{"formula": "MoSTe", "sg": "R3m", "case": "two-dimensional crystal, thickness 1 layer", "xc": "r2SCAN+D3(BJ)", "⟨dNN⟩ [Å]": 2.520, "height difference Δz between the highest and lowest atoms [Å]": 3.357, "unit cell dimension a [Å]": 3.351}
{"formula": "MgZn3S3Se(11-20) surface", "sg": "R3m", "case": "9.9 Å thick film", "xc": "GGA-PBE", "⟨dNN⟩ [Å]": 2.346, "slab thickness between the outermost nuclei [Å]": 8.419, "smallest interatomic separation [Å]": 2.261}
{"formula": "MgPbO2", "sg": "P4mm", "case": "sheet, 2 layers", "xc": "rev-vdW-DF2", "⟨dNN⟩ [Å]": 2.145, "height difference Δz between the highest and lowest atoms [Å]": 24.32, "mean interlayer distance [Å]": 13.56}
{"formula": "tetragonal gamma-LiAlO2(001) surface", "case": "4.7 Å thick film", "xc": "GGA-PBE", "⟨dNN⟩ [Å]": 1.742, "slab thickness between the outermost nuclei [Å]": 3.360, "smallest interatomic separation [Å]": 1.677}